Simulation summary

DFT-PBE gives Cs₄SnPCl₃ (P6̄m2, hexagonal) a calculated band gap of 0.00 eV. DFT-PBEsol gives trigonal In$_{2}$AsSb (P3m1, no. 156) (at a pressure of 4.5 GPa) (remark: without LO-TO splitting) a highest zone-center phonon of 227 cm-1. AM05 predicts that ScTaO4 (I-4m2) has a volume of 13.2 Å³/atom. PET-OMat-S (machine-learned potential) gives Li4AgInGe2 (R-3m) an elastic constant C44 of 12.95 GPa. PBEsol+D3(BJ) predicts that orthorhombic sodium antimonide (Pmm2, no. 25) (remark: doubtful) has a mean Fermi velocity of 6.690 10⁵ m/s. DFT-r2SCAN gives tetragonal TaNbRu$_{2}$ (P4mm, no. 99) a volume of 15.9 Å³/atom. HSE06@PBE gives rhombohedral Na$_{3}$SbSeS$_{3}$ (R3m, no. 160) (-2.25% equibiaxial strain in (0001), other strain components zero) a calculated smallest direct gap of 2.783 eV. DFT-PBEsol predicts that Ba10N5ClBr4 (R-3m) (+2.25% uniaxial strain along [11-20], other dimensions held) has an energy relative to the unstrained cell of 2.820 meV/atom and a uniaxial stress, positive in tension of 1.427 GPa.